Relaxed structures from a DFT study of the P vacancy at the In core of the 30° Shockley partial in InP (F-43m)

They can include metastable forms and reference structures, such as a clean host or a free molecule. Learned potentials proposed many of the starting structures, and made any amorphous part.

The defect in the dipole's cell (In288P287, charge -3), relaxed in r2SCAN:
575
Lattice="22.3452 -20.4671 0.9988 21.172 20.4671 -0.9253 0 0 16.707" pbc="T T T"
P 12.999 9.799 -0.38
In 29.915 10.652 -0.353
In 27.574 7.202 -0.262
P 27.526 9.763 -0.263
In 15.427 10.641 -0.259
P 17.903 6.391 -0.216
P 25.162 6.37 -0.197
In 20.324 7.228 -0.185
P 20.29 9.785 -0.199
In 22.707 10.629 -0.202
P 15.449 13.203 -0.23
P 22.703 13.186 -0.159
In 17.875 14.048 -0.163
In 25.116 14.039 -0.194
P 22.846 2.969 -0.101
In 17.979 3.836 -0.147
In 25.259 3.813 -0.126
P 17.935 16.605 -0.072
P 25.136 16.592 -0.101
In 20.361 17.466 -0.053
In 15.87 0.438 0.016
In 23.01 0.413 0.04
P 13.535 -0.484 0.104
P 28.132 -0.36 0.117
In 30.711 0.559 0.117
In 13.552 -3.04 0.265
In 28.038 -2.924 0.286
P 30.519 -7.215 0.423
In 11.184 -6.564 0.453
P 11.231 -4.055 0.474
P 8.742 -7.277 0.62
In 32.883 -6.169 0.586
P 32.81 -3.546 0.604
In 6.363 -2.993 0.775
In 35.317 -2.865 0.879
P 6.431 -0.445 1.023
In 4.086 0.445 1.037
P 42.899 -0.441 1.097
P 35.431 -0.318 1.213
In 40.514 0.428 1.154
P 4.409 2.992 1.27
In 6.878 3.788 1.381
In 35.934 3.907 1.477
P 6.928 6.361 1.46
P 35.974 6.457 1.532
P 33.54 3.168 1.643
In 9.362 7.199 1.641
P 9.996 -0.654 1.666
P 11.902 2.909 1.74
In 31.141 7.291 1.68
P 31.132 9.833 1.717
In 11.783 10.694 1.684
P 28.78 6.338 1.817
P 14.248 6.383 1.778
P 16.651 9.792 1.838
In 26.328 10.624 1.833
In 14.308 3.818 1.858
In 28.891 3.758 1.869
P 21.541 6.381 1.908
In 16.67 7.232 1.863
In 23.956 7.221 1.892
P 23.915 9.779 1.883
In 19.073 10.636 1.888
P 19.082 13.194 1.926
P 26.319 13.179 1.877
In 21.501 14.044 1.938
In 33.031 0.642 1.955
P 19.211 2.983 1.959
P 26.465 2.952 1.959
In 21.623 3.824 1.972
P 21.544 16.6 2.029
In 23.959 17.468 2.006
P 17.024 -0.427 2.136
P 24.252 -0.433 2.128
In 12.274 0.384 2.13
In 19.408 0.432 2.119
In 26.687 0.391 2.09
P 19.517 -17.479 2.281
In 21.926 -16.619 2.25
P 21.999 -14.059 2.334
In 22 -6.383 2.344
P 21.939 -3.827 2.268
In 17.125 -2.981 2.275
In 24.356 -2.986 2.285
In 17.202 -13.178 2.381
In 24.418 -13.214 2.355
P 24.437 -10.655 2.382
P 17.204 -10.625 2.413
In 19.612 -9.783 2.371
In 26.862 -9.82 2.446
P 26.846 -7.263 2.411
P 19.587 -7.227 2.352
In 14.768 -6.413 2.415
P 14.745 -3.863 2.36
P 29.205 -3.863 2.393
In 12.389 -9.853 2.527
P 12.389 -7.32 2.545
In 29.267 -6.4 2.492
In 9.997 -3.116 2.494
P 31.723 -10.687 2.585
P 34.139 -7.193 2.632
In 7.548 -6.415 2.727
In 31.473 -2.598 2.73
In 36.571 -6.368 2.838
P 7.572 -3.872 2.813
P 36.617 -3.809 2.916
In 39.063 -2.994 3.016
P 2.895 -0.44 3.097
In 7.886 0.326 3.064
P 39.266 -0.437 3.202
In 0.526 0.435 3.151
In 36.858 0.406 3.246
P 8.162 2.886 3.446
P 37.09 2.975 3.533
In 34.756 7.258 3.64
In 32.317 3.951 3.733
P 10.59 6.304 3.743
In 10.615 3.708 3.789
P 32.329 6.487 3.764
In 13 7.219 3.848
P 13 9.797 3.789
In 29.925 10.658 3.821
P 30.094 2.662 3.854
In 27.579 7.207 3.9
P 27.532 9.767 3.91
In 15.423 10.652 3.914
P 15.439 13.218 3.936
In 30.328 -0.152 4.037
P 15.561 2.981 3.975
In 17.976 3.829 4.032
In 25.243 3.803 4.029
P 17.902 6.388 3.961
P 25.166 6.366 3.975
In 20.321 7.227 3.992
P 20.291 9.785 3.976
In 22.707 10.632 3.975
P 22.711 13.189 4.014
In 25.124 14.048 3.977
In 17.867 14.054 4.014
P 22.834 2.967 4.071
P 17.92 16.613 4.107
P 25.167 16.6 4.061
In 20.346 17.469 4.127
P 27.782 -0.496 4.235
P 20.608 -0.428 4.22
In 15.77 0.429 4.187
In 23.014 0.412 4.199
P 23.118 -17.475 4.337
P 13.397 -0.447 4.262
In 18.309 -16.624 4.377
In 25.551 -16.622 4.362
P 25.626 -14.061 4.446
In 20.79 -13.21 4.429
P 23.193 -7.254 4.446
In 18.372 -6.386 4.443
P 25.523 -3.878 4.409
P 18.321 -3.831 4.377
In 13.504 -3.002 4.422
In 20.723 -2.982 4.351
In 27.935 -3.044 4.439
P 18.382 -14.06 4.459
In 28.065 -13.245 4.544
P 20.804 -10.65 4.461
P 28.09 -10.675 4.543
In 15.989 -9.796 4.513
In 23.22 -9.81 4.468
P 15.971 -7.244 4.507
In 25.615 -6.426 4.487
P 13.591 -10.663 4.61
P 30.523 -7.239 4.599
In 11.161 -6.442 4.612
P 11.143 -3.909 4.607
P 32.984 -3.764 4.631
In 30.514 -9.808 4.659
In 32.942 -6.324 4.715
P 8.748 -7.266 4.794
In 6.399 -2.958 4.931
In 33.436 0.624 4.895
In 35.418 -2.968 5.033
P 6.547 -0.422 5.132
In 4.178 0.419 5.154
P 42.822 -0.435 5.289
In 40.424 0.426 5.337
P 35.709 -0.435 5.364
P 4.432 2.976 5.433
In 6.913 3.731 5.54
In 35.914 3.886 5.626
P 6.94 6.321 5.625
P 35.962 6.436 5.716
P 9.807 -0.58 5.827
P 33.538 3.054 5.765
In 9.366 7.181 5.808
P 11.896 2.908 5.931
In 28.884 3.682 5.899
P 28.785 6.284 5.948
In 31.135 7.278 5.871
P 31.127 9.824 5.897
In 11.793 10.659 5.871
In 14.295 3.812 6.038
P 14.247 6.381 5.956
In 16.668 7.231 6.037
P 16.65 9.794 6.009
In 26.326 10.624 6.005
P 26.446 2.941 6.117
P 19.205 2.981 6.139
P 21.539 6.376 6.085
In 23.954 7.216 6.061
P 23.913 9.775 6.058
In 19.073 10.636 6.062
P 19.087 13.195 6.095
P 26.315 13.178 6.051
In 21.506 14.048 6.108
In 21.619 3.818 6.151
P 21.559 16.605 6.194
In 23.978 17.474 6.163
P 24.17 -0.455 6.323
P 16.975 -0.421 6.298
P 31.534 -0.444 6.313
In 12.072 0.348 6.325
In 19.372 0.427 6.288
In 26.573 0.388 6.288
In 21.91 -16.622 6.428
P 19.495 -17.483 6.457
P 21.994 -14.061 6.511
In 24.415 -13.212 6.533
P 19.572 -7.237 6.54
In 21.984 -6.397 6.53
P 14.701 -3.837 6.527
P 21.913 -3.842 6.462
In 17.09 -2.975 6.45
In 24.326 -3.005 6.482
In 17.191 -13.192 6.558
P 24.443 -10.652 6.558
P 17.193 -10.637 6.598
In 19.6 -9.793 6.553
In 26.871 -9.815 6.619
P 26.864 -7.254 6.584
In 14.746 -6.388 6.59
P 29.268 -3.828 6.554
In 12.369 -9.816 6.698
P 12.357 -7.272 6.701
In 29.288 -6.383 6.666
In 31.723 -2.954 6.678
In 9.935 -2.945 6.691
P 31.727 -10.705 6.76
P 34.155 -7.238 6.826
In 7.543 -6.405 6.896
In 36.58 -6.391 7.031
P 7.556 -3.871 6.989
P 36.633 -3.829 7.135
In 39.068 -2.985 7.208
P 2.938 -0.433 7.224
In 7.983 0.315 7.324
In 0.559 0.432 7.29
P 39.225 -0.426 7.427
In 36.813 0.463 7.511
P 8.149 2.9 7.655
P 37.067 3.012 7.716
In 34.753 7.278 7.818
In 32.369 3.857 7.883
P 10.591 6.316 7.925
P 32.356 6.424 7.924
In 10.595 3.725 7.958
In 13.004 7.215 8.029
In 27.584 7.175 8.042
P 13.008 9.789 7.981
In 29.918 10.664 7.99
P 29.999 2.977 8.088
P 17.899 6.39 8.139
P 25.163 6.361 8.147
P 27.534 9.745 8.07
In 15.432 10.64 8.094
In 22.704 10.632 8.149
P 15.457 13.204 8.12
In 25.118 14.05 8.147
In 30.172 0.438 8.246
P 15.554 2.986 8.158
P 22.836 2.964 8.25
In 17.968 3.829 8.212
In 25.251 3.803 8.206
In 20.32 7.226 8.169
P 20.287 9.786 8.154
P 22.705 13.191 8.191
In 17.882 14.05 8.189
P 25.152 16.604 8.238
P 17.95 16.608 8.279
In 20.377 17.469 8.302
P 27.785 -0.453 8.384
P 13.358 -0.426 8.432
P 20.553 -0.43 8.409
In 15.735 0.43 8.366
In 22.961 0.41 8.398
P 23.126 -17.477 8.501
In 25.561 -16.626 8.515
In 20.693 -2.984 8.536
In 18.303 -16.623 8.557
P 18.383 -14.06 8.636
P 25.631 -14.065 8.615
In 20.792 -13.21 8.606
P 20.813 -10.65 8.635
In 23.229 -9.803 8.643
P 23.212 -7.246 8.619
In 18.353 -6.381 8.623
P 18.287 -3.826 8.557
P 25.58 -3.849 8.573
In 13.47 -2.974 8.604
In 28.008 -2.998 8.608
In 28.071 -13.25 8.696
P 28.092 -10.679 8.713
In 15.978 -9.784 8.69
P 15.947 -7.229 8.684
In 25.633 -6.405 8.656
P 13.573 -10.632 8.786
In 30.517 -9.817 8.828
P 30.525 -7.245 8.775
In 11.143 -6.404 8.784
P 11.105 -3.873 8.771
P 32.981 -3.783 8.824
In 32.949 -6.352 8.895
P 8.741 -7.262 8.963
In 6.385 -2.968 9.099
In 35.412 -2.933 9.224
P 6.508 -0.42 9.296
In 4.146 0.435 9.32
P 42.905 -0.437 9.458
In 40.511 0.426 9.491
P 35.602 -0.393 9.594
P 4.42 2.988 9.607
In 6.888 3.787 9.7
In 35.914 3.887 9.838
P 6.93 6.362 9.802
P 35.968 6.439 9.887
P 33.514 3.122 9.998
In 9.365 7.194 9.986
In 31.161 7.283 10.018
P 9.794 -0.554 10.128
P 11.888 2.924 10.104
P 14.245 6.391 10.145
P 31.134 9.834 10.06
In 11.794 10.666 10.055
In 14.287 3.822 10.217
In 28.842 3.824 10.203
P 28.775 6.384 10.153
In 16.668 7.233 10.218
In 23.955 7.211 10.24
P 16.65 9.796 10.197
P 23.912 9.77 10.231
In 19.073 10.64 10.243
In 26.324 10.616 10.164
P 26.309 13.173 10.218
P 19.199 2.978 10.319
P 26.445 2.962 10.311
In 21.617 3.812 10.332
P 21.538 6.371 10.262
P 19.085 13.201 10.284
In 21.506 14.052 10.29
P 31.262 -0.467 10.364
P 21.563 16.61 10.387
In 23.986 17.476 10.351
P 16.922 -0.412 10.504
P 24.192 -0.446 10.49
In 12.066 0.373 10.512
In 19.339 0.424 10.492
In 26.593 0.408 10.469
P 19.51 -17.481 10.627
In 21.924 -16.625 10.598
P 21.934 -3.836 10.623
In 17.066 -2.966 10.636
In 24.352 -2.998 10.644
P 22.002 -14.064 10.686
In 17.196 -13.189 10.734
In 24.422 -13.216 10.705
P 24.444 -10.655 10.734
In 19.609 -9.79 10.724
P 19.583 -7.234 10.703
In 21.995 -6.391 10.699
P 14.667 -3.814 10.715
P 29.232 -3.848 10.741
In 33.505 0.662 10.673
P 17.201 -10.634 10.763
In 26.869 -9.817 10.789
P 26.857 -7.257 10.757
In 14.732 -6.368 10.773
In 29.28 -6.403 10.843
In 31.65 -2.955 10.825
P 31.726 -10.693 10.941
In 12.361 -9.766 10.879
P 12.326 -7.209 10.898
In 9.912 -2.94 10.871
P 34.159 -7.229 11.015
In 7.535 -6.416 11.063
In 36.59 -6.397 11.204
P 7.548 -3.882 11.155
P 36.649 -3.838 11.296
In 39.094 -3.007 11.38
P 2.987 -0.429 11.438
In 7.876 0.4 11.404
In 0.587 0.428 11.499
P 39.356 -0.458 11.579
In 36.97 0.381 11.659
P 8.111 2.948 11.819
P 37.093 2.964 11.89
In 34.773 7.292 11.984
In 10.573 3.726 12.119
In 32.39 3.987 12.127
P 10.585 6.318 12.107
P 32.351 6.52 12.118
In 12.996 7.229 12.215
In 27.567 7.242 12.244
P 12.994 9.811 12.179
In 29.93 10.671 12.161
P 15.537 2.976 12.336
P 30.046 2.973 12.281
P 17.896 6.38 12.317
P 25.168 6.368 12.33
In 20.318 7.222 12.345
P 20.291 9.782 12.329
P 27.529 9.796 12.254
In 15.424 10.649 12.278
In 22.709 10.63 12.325
P 15.438 13.215 12.316
In 25.129 14.044 12.326
P 22.841 2.966 12.432
In 17.961 3.82 12.392
In 25.25 3.806 12.405
P 22.713 13.19 12.367
In 17.869 14.051 12.378
P 25.173 16.605 12.423
In 30.139 0.395 12.49
P 17.924 16.609 12.485
In 20.355 17.468 12.488
P 27.757 -0.452 12.597
P 20.621 -0.423 12.568
In 15.66 0.423 12.58
In 23.038 0.414 12.596
P 23.128 -17.477 12.683
In 18.311 -16.628 12.729
In 25.559 -16.626 12.696
P 18.315 -3.825 12.71
In 20.721 -2.978 12.7
P 13.236 -0.421 12.697
P 18.391 -14.063 12.808
P 25.632 -14.062 12.797
In 20.8 -13.209 12.779
P 20.817 -10.647 12.81
In 23.233 -9.8 12.818
P 15.97 -7.229 12.838
P 23.214 -7.242 12.794
In 18.374 -6.379 12.789
In 25.634 -6.401 12.834
P 25.576 -3.847 12.752
In 13.456 -2.967 12.81
In 27.999 -2.995 12.807
In 28.063 -13.223 12.875
P 28.091 -10.655 12.893
P 13.595 -10.628 12.932
In 15.998 -9.781 12.856
In 30.518 -9.796 13.008
P 30.528 -7.223 12.955
In 11.114 -6.338 12.998
P 11.047 -3.768 13.026
P 32.971 -3.727 12.981
P 8.734 -7.25 13.141
In 32.945 -6.305 13.069
In 6.42 -3.003 13.281
In 35.439 -2.966 13.393
P 6.648 -0.444 13.492
In 4.239 0.428 13.529
In 33.596 0.649 13.468
P 42.877 -0.438 13.643
In 40.48 0.428 13.716
P 35.847 -0.465 13.792
P 4.43 2.988 13.788
In 6.876 3.827 13.88
In 35.944 3.899 13.995
P 6.929 6.391 13.98
P 35.984 6.452 14.054
P 33.563 3.115 14.193
In 9.366 7.21 14.165
In 31.145 7.324 14.217
P 31.132 9.862 14.243
In 11.775 10.727 14.244
P 11.839 2.887 14.294
P 14.232 6.362 14.318
P 28.769 6.408 14.326
In 14.27 3.79 14.397
In 28.848 3.85 14.354
P 21.541 6.378 14.438
In 16.659 7.219 14.393
In 23.957 7.218 14.419
P 16.648 9.783 14.368
P 23.912 9.775 14.411
In 19.072 10.629 14.416
In 26.323 10.619 14.363
P 26.304 13.173 14.411
P 31.497 -0.353 14.543
P 19.211 2.981 14.49
P 26.463 2.962 14.498
In 21.626 3.82 14.511
P 19.089 13.189 14.455
In 21.508 14.044 14.464
In 23.98 17.473 14.526
P 16.998 -0.427 14.62
In 19.392 0.428 14.629
P 21.562 16.602 14.555
P 24.287 -0.419 14.705
P 19.51 -17.478 14.81
In 21.924 -16.621 14.779
P 21.948 -3.822 14.798
In 17.106 -2.979 14.794
In 24.365 -2.976 14.827
In 26.733 0.414 14.765
P 22.004 -14.058 14.864
In 17.211 -13.18 14.906
In 24.423 -13.205 14.884
P 17.21 -10.625 14.937
P 24.45 -10.643 14.912
In 19.617 -9.781 14.899
P 19.593 -7.225 14.878
P 26.869 -7.236 14.937
In 14.761 -6.4 14.933
In 22.006 -6.378 14.876
P 14.718 -3.85 14.856
P 29.265 -3.8 14.921
In 12.1 0.385 14.889
In 12.382 -9.812 15.026
In 26.875 -9.799 14.975
P 12.366 -7.27 15.018
In 29.289 -6.358 15.021
In 31.683 -2.861 15.017
P 31.726 -10.677 15.118
P 34.11 -7.148 15.231
In 7.535 -6.441 15.258
In 9.932 -3.096 15.257
In 36.562 -6.377 15.402
P 7.526 -3.899 15.371
P 36.588 -3.82 15.528
In 39.039 -2.985 15.575
P 2.979 -0.431 15.59
In 0.589 0.431 15.652
In 7.659 0.426 15.699
P 39.265 -0.431 15.799
In 36.862 0.454 15.942
P 8.087 2.956 15.987
P 9.939 -0.632 16.119
P 37.098 3.014 16.078
In 34.783 7.294 16.157
In 10.566 3.727 16.325
In 32.375 3.984 16.283
P 10.576 6.316 16.282
P 32.366 6.522 16.28
P 30.038 3.029 16.427
In 12.992 7.22 16.383
P 15.567 2.978 16.504
P 20.602 -0.423 16.739
P 23.13 -17.476 16.86
In 18.325 -16.612 16.914
In 25.56 -16.622 16.878
P 18.321 -3.826 16.89
P 25.612 -3.807 16.924
In 20.724 -2.976 16.874
P 25.632 -14.06 16.972
P 18.393 -14.049 16.989
In 20.802 -13.198 16.958
P 20.822 -10.635 16.988
In 16 -9.784 17.033
In 23.238 -9.785 16.996
P 15.975 -7.234 17.02
P 23.229 -7.223 16.971
In 18.378 -6.38 16.965
In 25.653 -6.371 17.014
In 28.066 -13.227 17.067
P 28.094 -10.657 17.075
P 13.596 -10.627 17.111
In 30.519 -9.789 17.186
